Calculated properties

otherwise H-covered 4H-SiC(11-20), reaction AlCl3(g) → AlCl2* + Cl* (dissociative adsorption; AlCl2 goes to the C atom and Cl to the Si atom) at two bonded surface atoms (bare Si and bare C), 1.07 nm² cell / r2SCAN+rVV10 (remark: charges from the smooth valence density) / total atomic charge from Bader analysis of the atoms that came from the gas, products adsorbed -0.03 e
bare β-Si3N4 (10-10) surface, surface N atom (bonded to 4 Si; 1.9 Å below the adsorbate-free surface's top heavy atom) beside intact adsorbed BCl3, 0.76 nm⁻² coverage / r2SCAN on r2SCAN+rVV10 geometries (remark: at best metastable, as a reacted form is lower; a bond of the surface opens) / Q_Bader of N (ground state) -2.30 e / QTAIM charge of N in the presence of the core hole, including the hole's charge -1.75 e
TaC(001)/monoclinic HfO2(001)/TaC(001), Ta atom (bonded to 5 C at 2.14 to 2.33 Å; 2.2 Å from the defect's centre; in the electrode's outer plane) at an O vacancy (2.1 Å into the monoclinic HfO2(001) from the electrode's outer plane) in a stack / PBEsol ΔSCF on r2SCAN geometries (remark: atoms' shifts narrowly missed their lab check; one small model of the interface; the stack has a lower, rebuilt form; atoms move off their sites) / ΔE_B(Ta 4f) relative to the same atom in the defect-free system -0.07 eV / Ta 4f core-level shift in the initial-state approximation, with respect to the same atom in the absence of the defect -0.12 eV / final-state contribution to the Ta 4f core-level shift relative to the same atom without the defect 0.05 eV
Al on Si's site with added H near the interface of nitrided SiO2 on the polar faces of 4H-SiC, nitrided SiO2/4H-SiC interface 1 (Si face, (0001)), 5.8 Å into the 4H-SiC / TASK (remark: one site in one model; the same calculation in HSE06 missed its lab check) / E_t − E_v (0/-2), 4H-SiC 2.33 eV
monoclinic (P21/c) ZrO2 with Ba on 6.25% of the cation sites and Ta on 12.5% of the cation sites, stress-free, one quasi-random Zr26Ta4Ba2O64 cell / r2SCAN+rVV10 / effective CN of O 3.2 / mean interatomic distance from O to its bonded neighbors 2.128 Å
cleavage of CH3OH* into CH3O* and H* on the (0001) face of ruthenium predosed with 3.1 Me-amd per square nanometre, 1.59 nm² cell, Me-amd: N,N'-dimethylacetamidinate / rev-vdW-DF2 / d(O–H) at the transition state for the bond being cleaved 1.38 Å / imaginary frequency of the transition state (magnitude, rigid slab) 1126 cm^-1 / net Bader charge of the adsorbate at the transition state -0.40 e / ZPE correction to the forward barrier -0.18 eV
HCOOH* dissociation into COOH* + H* on the Ir(211) surface at an acac coverage of 1.6 nm⁻², 1.82 nm² cell, acac: acetylacetonate / harmonic transition-state theory on optB88-vdW//rev-vdW-DF2 (remark: the same calculation in rev-vdW-DF2 missed its lab check on clean surfaces' barriers; the layer rearranges into a lower form than its reference; the layer has a lower arrangement that the search missed; counts from the reactant's rearranged layer; the top may be too high, as its layer is in a higher form than the reactant's; the search may have missed a lower arrangement of the layer) / log10(k_f/s⁻¹) at 200 °C 9.5 / log10(k_f/s⁻¹) at 300 °C 10.0 / log10(k_f/s⁻¹) at 400 °C 10.4
a-In-Zn-O (cation ratio In:Zn = 1:2), O atom (bonded to 1 In and 2 Zn; 3.73 Å from the defect) at interstitial H (charge -1; as a hydroxyl; nearest metals Zn at 2.3 Å, In at 2.4 Å, Zn at 2.5 Å, Zn at 2.6 Å and In at 3.1 Å) / LAK on r2SCAN geometries (remark: such values missed their lab check; a learned potential made the glass; it may ionize in a larger cell; metals trap two of the electrons, and in HSE06 such forms are almost never as stable as charge +1; includes a lasting rearrangement of the glass) / electric quadrupole coupling constant C_Q of the O-17 nucleus 4.33 MHz
alpha-cristobalite SiO2 (101) surface carrying 4.9 × 10¹⁴ single silanols/cm², band of the O-H stretch of OH bonded to Zr (one mode per cell) at the reacting site after the step Zr-O-H* + HfCl4 → Zr-O-HfCl3* + HCl (earlier: ZrCl4 binds at O-H and loses Cl as HCl, then H2O replaces the grafted group's Cl with OH, releasing HCl (three times)), 1.6 nm² surface cell / r2SCAN+rVV10 (remark: such values missed their lab check in r2SCAN+rVV10; the product may have lower forms) / harmonic normal-mode frequency 3845 cm^-1 / band position with Morse anharmonic correction 3660 cm^-1 / harmonic wavenumber ν̃ of the deuterated analogue (D instead of H) 2801 cm^-1
InAl3As4 (P-43m), Co on In's site, an ordered alloy / HSE (remark: this method missed its lab check) / most positive thermodynamically stable charge state 0.00 e / lower limit of the stable charge states -1 e
O vacancy close to the SiO2/Si0.25Ge0.75(001) interface, with unstrained Si0.25Ge0.75, 0.1 Å into the Si0.25Ge0.75 from interface 1, total charge 0, reaction: Si-Si + HF → Si-F + H-Si / r2SCAN+rVV10 (remark: one path at one site in one model; an end point may not be fully relaxed; not checked against measurements) / energy of the transition state with respect to the neutral site plus free HF 1.39 eV
interstitial O2 in a-InGaZnO with In:Ga:Zn = 3:1:1, at the edge of a void, where it stays an S = 1 O2 molecule at net charge 0, neither O attached to a metal atom / HISS (remark: a learned potential made the glass; not checked against measurements, and a related check on crystals missed; one site in one model; includes a lasting rearrangement of the glass) / (2-/0) thermodynamic transition level below the conduction band edge 0.98 eV / (2-/-) thermodynamic transition level below the conduction band edge 1.17 eV
tetragonal (P42/nmc) HfO2 co-doped with 3.12 at.% Sr and 3.12 at.% W (cation basis), no applied stress, one SQS realization with cell contents Hf30SrWO64 / GGA-PBEsol (remark: not checked against measurements; the tetragonal cell is distorted, and is tetragonal only on average) / shortest pseudocubic lattice parameter 5.069 Å / intermediate pseudocubic lattice parameter 5.080 Å / largest pseudocubic lattice parameter 5.184 Å
monoclinic HfO2 (P21/c), Mg on Hf's site next to Ta on Hf's site, in its lowest form at each charge / DD-r2SCAN (remark: not checked against measurements) / defect relaxation volume in charge state -2 at E_F = E_VBM 1.7 Å³ / relaxation volume of the defect with charge -2, electron chemical potential at the CBM -0.8 Å³
amorphous In-Ga-Zn-O (In:Ga:Zn = 1:3:2), Ga atom (bonded to 5 O; to 4 O without the defect; 2.57 Å from the defect) at interstitial H (charge -1; as a hydroxyl; nearest metals Zn at 2.3 Å, Zn at 2.4 Å, Ga at 2.6 Å, In at 2.6 Å and In at 3.0 Å) / r²SCAN (remark: such values missed their lab check; a learned potential made the glass; metals trap two of the electrons, and in HSE06 such forms are almost never as stable as charge +1) / nuclear quadrupole coupling constant C_Q of ⁷¹Ga 14.4 MHz / EFG asymmetry parameter η 0.82
a single Cr adatom at an A step (with a square microfacet) of Rh(111) / RPBE (remark: the same calculation in r2SCAN+rVV10 missed its lab check on metal adatoms) / E_ads at the step foot (vs. free atom, negative = bound) -3.622 eV
reaction Mo(CH2CHCH2)Cp(CO)2* → Mo(CH2CCH2)Cp(CO)2* + H* on Mo(321) precovered with 1.8 CH2CHCH2 per nm², supercell area of 1.67 nm² / harmonic transition-state theory on r2SCAN+rVV10//rev-vdW-DF2 (remark: the same calculation in rev-vdW-DF2 missed its lab check on clean surfaces' barriers; the layer rearranges into a higher form than its reference, and a lower one may exist; the search may have missed a lower arrangement of the layer; may be too fast, as any rise to the separated fragments isn't counted) / log10 γ (reaction probability per gas-phase collision with the surface, no blocking by the layer, 300 °C) 0.0
ordered Hf0.5Zr0.5O2 (Pc), Ta–Ga defect pair (Ta_Hf–Ga_Hf), ferroelectric orthorhombic phase with alternating (001) planes of Hf and Zr, q = -1, S = 1/2, near-C1 symmetry / r2SCAN on HSE06 geometries / summed spin population Σρ(Ga) 0.00 electrons / summed spin population Σρ(Hf) 0.02 electrons / summed spin population Σρ(O) 0.23 electrons / summed spin population Σρ(Ta) 0.65 electrons / summed spin population Σρ(Zr) 0.11 electrons
low-density a-InGaZnO4 (ρ = 4.75 g/cm³), O atom (bonded to 2 In and 1 Zn; to 2 In and 2 Zn without the defect; 2.72 Å from the defect) at an O vacancy holding one H (charge -1; as H on metal; the missing O was bonded to 3 In; nearest metals In at 1.7 Å, In at 1.7 Å, In at 2.2 Å, Zn at 3.1 Å and Zn at 3.3 Å) / HSE06 on r2SCAN geometries (remark: such values missed their lab check; a learned potential made the glass; it may ionize in a larger cell; metals trap two of the electrons, and in HSE06 such forms are almost never as stable as charge +1) / electric quadrupole coupling constant C_Q of the O-17 nucleus 3.62 MHz
cubic zinc telluride (ZnTe) (F-43m), vacancy–P defect pair (Va_Te–P_Te), most stable configuration of each charge state / r²SCAN (remark: not checked against measurements) / lowest principal elastic dipole moment at charge +1 and E_F = E_v (positive sign: defect expands the lattice) 1.2 eV / elastic dipole P_mid (intermediate eigenvalue, positive for outward expansion of the crystal), charge +1, E_F = VBM 1.2 eV / highest principal component of the elastic dipole tensor, P_max (charge state +1, Fermi level at the valence band maximum, positive for expansion of the host) 2.4 eV
reaction in water with HF and Si(OH)3(Si(GeH3)2(SiH3)) as reactants and SiF(OH)3 and SiH(GeH3)2(SiH3) as products, 1 M undissociated species in pure water, implicit solvent only / LC-ωPBE-D3(BJ)/SMD//B3LYP-D4 (remark: checked against only a few measurements; the continuum hydrates HF too weakly) / reaction free energy at 25 °C -131.7 kJ/mol
a-In-Ga-O (cation ratio In:Ga = 1:1), O atom (bonded to 2 In and 1 Ga; 3.92 Å from the defect) at an O vacancy holding two H (charge +2; as one H on metal and a hydroxyl; the missing O was bonded to 3 Ga; nearest metals Ga at 1.9 Å, Ga at 2.0 Å, Ga at 2.4 Å, In at 3.3 Å and Ga at 3.3 Å) / r²SCAN (remark: such values missed their lab check; a learned potential made the glass) / electric quadrupole coupling constant C_Q of the O-17 nucleus 5.28 MHz / EFG asymmetry parameter η 0.72
amorphous In-Ga-Zn-O (In:Ga:Zn = 1:3:6), O atom (bonded to 1 Ga and 2 Zn; to 1 In, 1 Ga and 2 Zn without the defect; 3.04 Å from the defect) at an O vacancy holding one H (charge -1; as H on metal; the missing O was bonded to 1 In, 1 Ga and 2 Zn; nearest metals Zn at 1.9 Å, Zn at 2.0 Å, Ga at 2.0 Å, In at 2.2 Å and Zn at 2.8 Å) / r²SCAN (remark: such values missed their lab check; a learned potential made the glass; it may ionize in a larger cell; metals trap two of the electrons, and in HSE06 such forms are almost never as stable as charge +1) / electric quadrupole coupling constant C_Q of the O-17 nucleus 5.06 MHz / EFG asymmetry parameter η 0.50
wurtzite GaN, Li–Li defect pair (Li_i–Li_Ga), charge +1, spin 1, about Cs symmetry, nucleus: Ga with 4 N at 1.91 to 1.98 Å and 1 Li at 2.63 Å, 1.98 Å from the atom with the most spin, mean of 2 alike / HSE (remark: the isotropic part lacks core polarization) / smallest-magnitude principal value of the ⁶⁹Ga hyperfine tensor -45.7 MHz / ⁶⁹Ga A-tensor eigenvalue of intermediate magnitude -48.3 MHz / principal value of A(⁶⁹Ga) with the greatest magnitude -48.7 MHz
the aqueous oxidation of the Si-Ge bond of SiH(OH)2-GeH3 (a cluster model of SiGe) by ClO⁻, 3 further explicit waters, etchant at 1 mol/L, multistep oxidation / B3LYP-D4/C-PCM (remark: this method missed its lab check; only the oxidant's O transfer was searched, and its Cl transfer may be much faster; ωB97M-V's barriers for Ge and SiGe are far above those from measured etch rates) / free energy rise between the two structures that determine the ωB97M-V barrier (25 °C) 32.4 kJ/mol
cubic vanadium carbide (VC) (Fm-3m), O_i diffusion, O_C at rest (C ejected), p(O2) = 1 bar, infinite dilution, compound formation suppressed / r2SCAN+rVV10 + harmonic transition-state theory on rescaled r2SCAN geometries and vibrations (remark: not checked against measurements; run without spin, though r2SCAN would give the crystal moments; a lower path may have been missed) / log10 P (permeability in atoms/m/s, T = 100 °C) -37.6 / log10 P (permeability in atoms/m/s, T = 400 °C) -12.9 / log10 P (permeability in atoms/m/s, T = 800 °C) -1.3
cubic Y2O3 (Ia-3), O–Hf defect pair (O_i–Hf_Y), charge 0, spin 1/2, on the Y site with 6 O at a mean 2.28 Å, about C1 symmetry, nucleus: O with 4 Y at 2.23 to 2.32 Å, 2.82 Å from the atom with the most spin / HSE (remark: this charge is never the stable one) / N_p↑ − N_p↓ in the atom's PAW sphere 0.022 electrons
ZnO(0001) (wurtzite, hydroxylated, 5.6 bridging OH/nm²), O atom (in C2H5OZn; bonded to C and Zn) of the adsorbed product of the step O-ZnEt* + N2O → O-Zn(OEt)* + N2 (earlier: ZnEt2 binds at O-H and loses Et as C2H6), 0.92 nm⁻² coverage / HSE06 ΔSCF on r2SCAN+rVV10 geometries (remark: its lab check passed, but had no case like this; the slab has an unscreened polarization field; the slab's own field lowers the top's lines by roughly 0.2 eV against the substrate's; the product may have lower forms) / O 1s BE (vs. E_vac of the adsorbate-free surface, one-point calibration to experiment) 533.67 eV / O 1s core-level shift with respect to the substrate line 0.56 eV
AB-type thermal ALD process for NiAl on Al-terminated NiAl(100) (A = Ni(tmeda)Cl2, B = Al(CH3)3), doses: 10 Pa for 2 s then 100 Pa for 10 s, with 5 s purges, tmeda: tetramethylethylenediamine / a mean-field microkinetic model on optB88-vdW//rev-vdW-DF2 (worse than guessing on published processes) (remark: this model missed its lab check; growth from the precursor alone may be false; the precursor already loosens a ligand as it lands; the model has no sink for the precursor's carbon, so any that stays limits growth; saturation is unsure, as dense layers rebuild the surface; no growth of NiAl, with solid C favoured; that may be false, as this functional puts deposition too far uphill) / net GPC (Al, 200 °C) 0.052 atoms/nm² / net GPC (Ni, 200 °C) 0.00 atoms/nm²
bare Ge(100)-p(2×2), buckled-dimer reconstruction, reaction NH3 → NH2* + H* (dissociative adsorption), 1.28 nm² supercell / r2SCAN+rVV10 / difference in zero-point energy between the transition state and the adsorbed state -0.20 eV / zero-point vibrational contribution to the energy of the activated complex, relative to the separated reactants -0.07 eV / ZPE contribution to the adsorption energy of the precursor state before reaction 0.13 eV / ΔZPE of reaction (separated reactants → product) -0.03 eV
amorphous In-Ga-Zn-O (In:Ga:Zn = 4:2:3), O atom (neighbours Ga at 1.84 Å (which has 4 O), Zn at 1.97 Å (4 O), In at 2.19 Å (5 O); 3.22 Å from the defect) at an O vacancy holding one H (charge 0; as H on metal; the missing O was bonded to 2 In and 2 Zn; nearest metals In at 1.9 Å, Zn at 2.2 Å, In at 2.3 Å, Zn at 2.3 Å and In at 3.3 Å) / r²SCAN (remark: not checked against measurements; a learned potential made the glass; this form is never the stable one in HSE06) / ¹⁷O isotropic hfcc -83.0 MHz / ¹⁷O hyperfine tensor eigenvalue closest to zero -68.0 MHz / intermediate-magnitude principal value of the ¹⁷O hyperfine tensor -69.0 MHz / oxygen-17 principal hyperfine parameter A of largest magnitude -111 MHz
a-Ga-Zn-O (cation ratio Ga:Zn = 1:2), H atom (of a hydroxyl; nearest O at 0.999 and 1.72 Å; its O has Ga at 1.89 Å (which has 4 O), Zn at 2.03 Å (4 O)) at interstitial H (charge +1; as a hydroxyl; nearest metals Ga at 2.4 Å, Zn at 2.4 Å, Zn at 2.5 Å, Zn at 2.9 Å and Zn at 3.0 Å) / r²SCAN (remark: such values missed their lab check, which had only other elements; a learned potential made the glass; includes a lasting rearrangement of the glass) / ²H QCC (C_Q) 0.197 MHz / EFG asymmetry parameter η 0.12